titanium diffusion along the Σ11 (113)[1-10] symmetric tilt grain boundary in face-centered cubic iridium by r2SCAN meta-GGA (remark: this method missed its lab check) -> segregation energy from its most stable site in bulk Ir (negative if bound) 0.01 eV